Simulation summary

1. O-vacancy defect near the interface of an amorphous HfO2 film on amorphous InGaZn4O7, 2.7 Å into the a-InGaZn4O7 from interface 1: TASK (remark: one site in one model; one charge is only metastable; includes a wider rearrangement of the stack; an unsure charge correction; a lower structure may be missing; the same calculation in HSE06 missed its lab check) ε(+2/+1) − E_VBM, a-InGaZn4O7 4.30 eV
2. N on O's site near the interface of amorphous Al2O3 on amorphous InGaZn4O7, 0.0 Å into the amorphous Al2O3 from interface 1, at a site bonded to 2 Al + 2 Zn: r2SCAN meta-GGA (remark: one site in one model; the glass itself may hold the carrier; includes a wider rearrangement of the stack; not converged with the cell's size; the same calculation in HSE06 missed its lab check) ε(+2/+1) − E_VBM, a-InGaZn4O7 0.69 eV